First-principles data

We ran r²SCAN on a neutral indium antisite on the palladium site in CaPd₂In₇ (I4/mmm, tetragonal) (30-atom supercell) and found that its N(E) within ~0.4 eV of EF is 0.326 states/eV per atom.
We ran HSE06 on a neutral Pd vacancy (12-fold site) in Pd5SnSe (P4/mmm) (28-atom cell) and found that its N(E) within ~0.4 eV of EF is 0.468 states/eV per atom.
We ran PBEsol on a neutral tantalum vacancy (next to 4 Nb and 4 Ta) in Ta₄Nb₃ (R3̄m, rhombohedral) (28-atom supercell) and found that its N(E) within ~0.4 eV of EF is 1.236 states/eV per atom.
We ran WC on a neutral Mo vacancy in NbWMo2Si8 (I4/mmm) (24-atom cell) and found that its N(E) within ~0.4 eV of EF is 0.289 states/eV per atom.
When Mg₂Co₂Ge (P4/mbm, tetragonal) is calculated with r²SCAN, the N(E) within ~0.4 eV of EF is 0.551 states/eV per atom, the spin polarization near the Fermi level is 0.41 % and the maximum local spin moment is 0.574 Bohr magnetons.
When arsenic replacing iron (next to 8 Fe) in Fe₁₁Si₅ (Pm3̄m, cubic) (1 out of 22) is calculated with r²SCAN, the N(E) within ~0.4 eV of EF is 0.524 states/eV per atom, the spin polarization near the Fermi level is 30.58 %, the total spin magnetic moment of the cell is 21.59 Bohr magnetons and the maximum local spin moment is 2.905 Bohr magnetons.
When La₅Pd₂Au (I4/mcm, tetragonal) is calculated with HSE06, the N(E) within ~0.4 eV of EF is 0.895 states/eV per atom.
When a neutral tantalum antisite on the niobium site in HfTa₄Nb₂C₇ (C2/m, monoclinic) (28-atom supercell) is calculated with PBEsol, the N(E) within ~0.4 eV of EF is 0.307 states/eV per atom.